Calculated properties

1. bare TiO2 anatase (001), etch step *TiF2 + HF(g) → *TiF2-F + H (on 1 F) (HF splitting its H-F bond; once the site has reacted with 2 HF), 1.28 nm² supercell: rev-vdW-DF2//r²SCAN+rVV10 (remark: not checked against measurements; other bonds change too; the product isn't quite the equation's; the surface is metastable, as it has a lower form) reaction energy (from the separated reactants to the product) -0.67 eV
2. Si(SiH3)3-H + HO2⁻ reaction (aqueous Si-H oxidation, cluster model of Si), concerted oxidation with 6 additional explicit waters, etchant concentration 1 mol L⁻¹: ωB97M-V/C-PCM//B3LYP-D4 (remark: this method missed its lab check) Gibbs energy of the reactant complex relative to the separated reactants (25 °C) 28.7 kJ/mol, Gibbs energy of the product complex relative to the separated reactants (25 °C) -404.7 kJ/mol